Within r²SCAN+rVV10, Ga2Ba3Sb4 [#12] is found to have a ⟨q_Bader⟩(Ba) of 1.30 e, a ⟨q_Bader⟩(Ga) of 0.20 e and a ⟨q_Bader⟩(Sb) of -1.07 e.
Within r2SCAN, LaAgSn2 [Cmcm] is found to have a volume per atom of 26.9 Å3/atom.
Rh2LaSrO6 [#31] was studied in r2SCAN, where its Sr 4d PDOS at EF (states/eV/Sr atom) equals 0.034, its La 5d PDOS at EF (states/eV/La atom) equals 0.069, its La 4f PDOS at EF (states/eV/La atom) equals 0.018, its Rh 4d PDOS at EF (states/eV/Rh atom) equals 1.09 and its O 2p PDOS at EF (states/eV/O atom) equals 0.25.
AuSrBaGe3 [#69] was studied in r2SCAN, where its unscreened Drude ħω_p equals 1.88 eV, its smallest eigenvalue of the unscreened plasma frequency tensor equals 1.30 eV, its ħω of the lowest plasmon equals 11.89 eV, its solar absorptance αs (opaque) equals 56 %, its T_vis of a 10 nm film equals 30 % and its energy width ΔE of the hyperbolic window equals 0.00 eV.
PuSI [#59] was studied in r²SCAN+rVV10, where its in-plane hole effective mass equals 0.50 mₑ, its effective hole mass for density of states calculations equals 0.49 mₑ, its Nv at 300 K equals 8.7e+18 cm^-3, its splitting between the top valence band and the next same-spin band equals 0.46 eV and its splitting between the highest spin-up and highest spin-down valence states equals 1.72 eV.
Within r2SCAN, Ga5Sc3 [#63] is found to have an unscreened Drude ħω_p of 3.55 eV, a smallest eigenvalue of the unscreened plasma frequency tensor of 3.01 eV, a ħω of the lowest plasmon of 14.40 eV, a plasmonic figure of merit −ε′/ε″ at 633 nm of 0.06, a solar absorptance αs (opaque) of 40 % and a T_vis of a 10 nm film of 24 %.
Within r2SCAN, SrCaAu2P2 [P-3m1] is found to have a R(450 nm) of 43 %, a R(550 nm) of 45 %, a R(633 nm) of 43 % and a R(650 nm) of 43 %.
CuTm2TlS4 [#63] was studied in r2SCAN, where its Cu–S nearest-neighbor distance equals 2.31 Å, its Tm–S nearest-neighbor distance equals 2.67 Å and its Tl–S nearest-neighbor distance equals 3.10 Å.